Calculated properties

Within r2SCAN+rVV10, free-standing rs-MgO(100) (bulk space group Fm-3m, thickness of 7 cation layers) (bare 3×3 supercell of 79 Å² with 1 Ba substituting for Mg, dopants in cation layer 2 from the surface) (remark: not checked against measurements) is found to have a mean effective coordination number (ECoN) of Ba of 5.7, a mean barium bond length ⟨d⟩ of 2.398 Å, a mean Bader charge qB of barium of 1.31 e and a mean change in the vectors of bonds distant from the dopant sites of 0.01 Å.